Calculated properties

* monoclinic Au6 Rh1 Zr2 in C2/m, No. 12, (100) facet, 12.0 Å slab: PET-OMat-S (machine-learned potential) surface energy 1.1 J m-2
* monoclinic Co1 Cu3 in C2/m, No. 12, (010) facet, 3.7 Å slab: r²SCAN net magnetic moment μ 0.5 Bohr magnetons per atom
* monoclinic C2 Sc5 Y1 in C2/m, No. 12: r2SCAN-L (remark: doubtful: it includes the strain energy of another functional's geometry) Y₃C–Sc₃C mixing energy (Immm endmembers as reference) 20.46 meV per atom
* half-Heusler ScNiSb, (110) facet, 12.8 Å slab: r²SCAN surface energy 1.5 J m-2
* Eu2PBr in R-3m, (11-20) surface, 8.4 Å film: GGA-PBEsol work function Φ 2.6 eV
* orthorhombic Ge2 Sc1 Y1 in Pmc2₁, No. 26, (010) facet, 5.6 Å slab: HSE12 N(E) within ~0.2 eV of E_F 0.623 states/eV per atom
* Sc6P2S3O in P-1, Sb substituting for P, 1 in 6: SOGGA11 (remark: doubtful: the average over energy may be far from the value at the Fermi level itself, and can even change the other way) N(E) within ~0.4 eV of E_F 0.421 states/eV per atom
* orthorhombic Co4 Ir2 Ta1 V3 in Amm2, No. 38: LDA N(E) within ~0.4 eV of E_F 0.977 states/eV per atom
* hexagonal Pd2 Sn3 in P6₃/mmc, No. 194, (0001) facet, 19.5 Å slab: WC N(E) within ~0.2 eV of E_F 0.453 states/eV per atom
* tetragonal Ge1 O2 in I4/m, No. 87, Ge-site vanadium, 12.5% V doping: r²SCAN theoretical largest energy gap near the Fermi level 1.292 eV, theoretical highest occupied to lowest unoccupied eigenvalue gap 0.826 eV; vs experiment: undoped Ge1 O2 (rutile, P42/mnm): band gap 4.68 eV
* tetragonal Hf2 N5 Nb1 Zr2 in I4mm, No. 107, P(N) defect (next to 4 Hf and 2 Zr), sublattice concentration 1/25: r2SCAN+D3(BJ) ΔE_sub 3.5 eV
* rhombohedral C1 S1 V2 in R3̄m, No. 166, Va(V)× defect, 28-atom host supercell: LDA N(E) within ~0.4 eV of E_F 0.631 states/eV per atom
* tetragonal Al2 In1 Zn2 in I4/mmm, No. 139, (100) facet, 4.0 Å slab: LDA (remark: doubtful) work function Φ 4.2 eV
* AgCuAl in P21/m: r²SCAN atomic volume 14 A^3/atom
* cubic Mg1 Rh1 Sb1 in F4̄3m, No. 216, (110) facet, 13.1 Å slab: HISS N(E) within ~0.2 eV of E_F 0.433 states/eV per atom
* sodalite-type Mg₄P₆N₁₂S, Sb(Mg) defect, sublattice concentration 1/8: r2SCAN+rVV10 net spin magnetisation per cell 1 Bohr magnetons, maximum spin magnetic moment on a single atom 0.273 Bohr magnetons